Simulation summary

- S1 Se1 Te1 Zn3 in #9: Stillinger-Weber (force field) K<sub>0</sub> 81 GPa
- MgBe3Po4 in P-43m: DFT (PBEsol) K<sub>0</sub> 45 GPa
- Ba2 Ni1 Pt1 in #160: MACE-MPA-0 (machine-learned potential) K<sub>0</sub> 17 GPa
- Pt5PdCo5Ni in Cm: EAM (force field) K<sub>0</sub> 228 GPa